DFT results

formula; symmetry; system; method; remark; result
(101)-oriented α-cristobalite SiO₂ with a single-silanol surface concentration of 4.9 × 10¹⁴ cm⁻²; -; "O atom (bonded to C and Ti; one of 4 alike) of intact adsorbed Ti(OEt)4, surface coverage 0.61 nm⁻²"; r²SCAN on r²SCAN+rVV10 geometries; -; "ground-state q_Bader(O) -1.14 e; final-state Bader charge of O, including the core-hole charge -0.68 e; adsorbate Bader electron gain in the core-hole state (overstates charge transfer) 0.06; CLS_max − CLS_min for O 1s over like atoms (initial state) 0.22 eV"
zinc-blende GaAs; F-43m; interstitial P, charge +1, no free-carrier scattering, 1e20 defects/cm³; PBEsol (partly with r²SCAN force constants) + T-matrix and Boltzmann transport; "the same calculation in r2SCAN missed its lab check on dopants that give free carriers; the defect's scattering is probably a little low; from a small supercell, whose images affect the defect strongly"; "lattice thermal conductivity κL at 200 K 18.2 W m⁻¹ K⁻¹; lattice thermal conductivity κL at 400 K 11.4 W m⁻¹ K⁻¹; lattice thermal conductivity κL at 600 K 8.38 W m⁻¹ K⁻¹"
the asymmetric 105° grain boundary (-1 -7 0)/(0 0 1) in C49 ZrSi2; -; -; PBEsol; not checked against measurements; grain boundary energy 0.66 J/m^2
reaction CO* → C* + O* on Si-terminated CoSi2(111) precovered with 16.1 Si per nm²; -; periodic surface cell of 1.12 square nanometres; RPBE//rev-vdW-DF2; the reactant is unbound in this method, so this means little; energy barrier for the surface reaction from the adsorbed initial state 1.87 eV
the gas-phase dissociative electron attachment e⁻ + SiCl3(NCO) → SiCl3⁻ + NCO; -; -; CCSD(T)//ωB97X-D3(BJ); not checked against measurements; reaction threshold energy from thermochemistry at 0 K 2.22 eV
gas-phase oxidative addition CoCp(CO) + H2O → CoHCp(OH)(CO); -; -; r²SCAN-D4//ωB97X-D3(BJ); the same calculation in ωB97M-V missed its lab check on transition metals' reaction enthalpies; ΔH_rxn at 298 K 6.0 kJ mol⁻¹
amorphous In-Ga mixed oxide with a molar In-to-Ga ratio of 3:1; -; "O atom (bonded to 3 In and 1 Ga; 3.78 Å from the defect) at an O vacancy holding two H (charge +2; as one H on metal and a hydroxyl; the missing O was bonded to 3 In; nearest metals In at 1.8 Å, In at 2.2 Å, In at 2.3 Å, In at 3.7 Å and In at 3.7 Å)"; HSE06 on r²SCAN geometries; "such values missed their lab check; a learned potential made the glass"; oxygen-17 quadrupolar coupling C_Q 2.68 MHz
bixbyite In₂O₃; Ia3̄; Cl incorporated on the O sublattice (Cl(O)), net charge +1 per defect, number density 1 x 10^20/cm^3, scattering by free charge carriers excluded; r²SCAN + T-matrix and Boltzmann transport; "this method missed its lab check on dopants that give free carriers; the defect's scattering is probably a little low"; "lattice thermal conductivity κL at 200 K 19.5 W m⁻¹ K⁻¹; lattice thermal conductivity κL at 400 K 8.93 W m⁻¹ K⁻¹; lattice thermal conductivity κL at 600 K 6.03 W m⁻¹ K⁻¹"
amorphous In-Ga-Zn-O (In:Ga:Zn = 1:2:1); -; "O atom (bonded to 2 Ga and 1 Zn; 3.82 Å from the defect) at an O vacancy holding two H (charge +2; as one H on metal and a hydroxyl; the missing O was bonded to 2 In, 1 Ga and 1 Zn; nearest metals Zn at 2.0 Å, Ga at 2.1 Å, In at 2.5 Å, In at 2.9 Å and Ga at 3.2 Å)"; r2SCAN; "not checked against measurements; a learned potential made the glass; without the cell's charged background, about 0.2 eV higher per unit of positive charge; with the core hole its sign may differ"; "initial-state ΔBE(O 1s) vs. the O mean in the defect-free film 0.25 eV; initial-state O 1s core-level shift (CLS) from the same atom's binding energy in the pristine structure -0.02 eV"
Cl-covered Ge(111) with one adatom bound to each topmost Ge; -; etch step (*Ge)3GeCl + H2O(g) → (*Ge)3Ge(OH) + HCl(g) (H2O replacing Cl), lateral cell size: 1.25 nm²; r²SCAN+rVV10; -; "Ge-O distance at the transition state (a bond that the reaction forms) 1.88 Å; Cl-H distance at the transition state (a bond that the reaction forms) 1.54 Å; oxygen–hydrogen separation in the transition state for the bond that breaks 1.18 Å; germanium–chlorine separation in the transition state for the bond that breaks 3.19 Å"
amorphous Ga-Zn mixed oxide with a molar Ga-to-Zn ratio of 1:1; -; "Zn atom (neighbours O at 1.96, 2.04 and 2.35 Å; H at 1.60 Å; nearest metal Ga at 2.64 Å; 1.6 Å from the defect) at an O vacancy holding one H (charge -1; as H on metal; the missing O was bonded to 1 Ga and 3 Zn; nearest metals Ga at 1.5 Å, Zn at 1.7 Å, Zn at 1.8 Å, Zn at 2.0 Å and Ga at 3.3 Å)"; LAK ΔSCF on r²SCAN geometries; "not checked against measurements; a learned potential made the glass; metals trap two of the electrons, and in HSE06 such forms are almost never as stable as charge +1; without the cell's charged background, about 0.2 eV higher per unit of positive charge"; Zn 2p chemical shift in binding energy, referenced to the average of all Zn sites in the defect-free film 0.56 eV
NbS; P-6m2; -; r2SCAN; not checked against measurements; "contribution of open sheets to the total Fermi surface area 81 %; closed electron pocket share of the Fermi surface area 19 %"